Task: estimate the r2SCAN+rVV10 result for Na4GeSe4·14H2O (No. 5).
Answer: per-atom electron population of the occupied H(1s) states 0.4, occupied H 1s band center relative to the valence band maximum -7.84 eV, per-atom electron population of the occupied Se(4p) states 4.8 and occupied Se 4p band center relative to the valence band maximum -0.92 eV

Task: estimate the r2SCAN+rVV10 result for Rb2Ba3Cu2Sb2S10 (C2/m).
Answer: elastic modulus c44 18.8 GPa, elastic modulus c55 17.7 GPa, elastic modulus c66 16.8 GPa, elastic modulus c15 -4.5 GPa, elastic modulus c25 -1.8 GPa and elastic modulus c35 -7.1 GPa

Q: What does r2SCAN give for HgZn2PuO6 (mercury zinc plutonium oxide) (No. 1)?
A: The electron effective mass is 7.40 m0.

Q: What does r2SCAN give for SrCu2P2 (strontium copper phosphide) (No. 139)?
A: The absorption cross section per unit volume of a small sphere in water from 400 to 700 nm is 11 μm²/μm³ and the absorption cross section per unit volume of a small sphere in water from 700 to 1350 nm is 3.2 μm²/μm³.